{"formula": "monoclinic thionyl chloride (SOCl2)", "sg": "P21/c", "case": "at p = 2 GPa", "xc": "r²SCAN+D3(BJ)", "remark": "doubtful", "harmonic mean of the directional hole effective masses [m0]": 3.234}
{"formula": "orthorhombic CdGeInS4Tl", "sg": "I222", "xc": "LDA", "harmonic mean of the directional hole effective masses [m0]": 0.670}
{"formula": "rhombohedral Ag3AsO3", "sg": "R3c", "xc": "LDA", "harmonic mean of the directional hole effective masses [m0]": 1.243}
{"formula": "anatase titanium dioxide", "sg": "I41/amd", "case": "applied [001]–[100] shear of +3.38%", "xc": "mBEEF", "harmonic mean of the directional hole effective masses [m0]": 1.543, "elastic strain energy [meV/atom]": 1.997, "stress in shear [GPa]": 1.868, "experimental value": "unstrained TiO2 (anatase, I41/amd): hole mass 0.8 m_e (298 K)"}
{"formula": "orthorhombic ordered Cd0.5Hg0.5S", "sg": "Pna21", "case": "(001) in-plane biaxial strain of -0.75%", "xc": "mTASK", "harmonic mean of the directional hole effective masses [m0]": 0.390}
{"formula": "monoclinic Ga2Se7Si2", "sg": "C2/m", "xc": "r2SCAN", "remark": "doubtful: the gap is so narrow that the bands may be inverted", "harmonic mean of the directional hole effective masses [m0]": 0.875}
{"formula": "BAl3P4", "sg": "Amm2", "xc": "r2SCAN", "harmonic mean of the directional hole effective masses [m0]": 0.340}
{"formula": "BN", "sg": "P-6m2", "xc": "HSE06", "remark": "doubtful", "harmonic mean of the directional hole effective masses [m0]": 0.893}
{"formula": "monoclinic MoO8WZr", "sg": "Cm", "case": "at p = 3 GPa", "xc": "revTPSS", "harmonic mean of the directional hole effective masses [m0]": 1.838}
{"formula": "orthorhombic AlAs2Ga2P", "sg": "Imm2", "xc": "PBEsol", "harmonic mean of the directional hole effective masses [m0]": 0.184}
{"formula": "triclinic ordered Cd0.375Hg0.625O", "sg": "P1", "case": "at p = 4 GPa", "xc": "rev-vdW-DF2", "remark": "doubtful", "harmonic mean of the directional hole effective masses [m0]": 1.161}
{"formula": "beta-tin selenide", "case": "uniaxial strain ∥ [001]: +2%", "xc": "r²SCAN+rVV10", "harmonic mean of the directional hole effective masses [m0]": 0.105, "elastic strain energy [meV/atom]": 1.890, "uniaxial stress (tension positive) [GPa]": 1.160, "experimental value": "unstrained SnSe (orthorhombic, Pnma): hole mass 0.15 m_e (density-of-states)"}